compound & space group & theory & remark & energy of mixing from Y6SnSiC2 and La6SnSiC2 in the Fm-3m structure [meV/atom] \\
\hline
La₂Y₄SnSiC₂ & I4/mmm & WC & doubtful: it includes the strain energy of another functional's geometry & 38.39 \\
La5YSnSiC2 & Immm & DFT-PBEsol & doubtful: the cell and its end members may not have kept one structure & 14.01 \\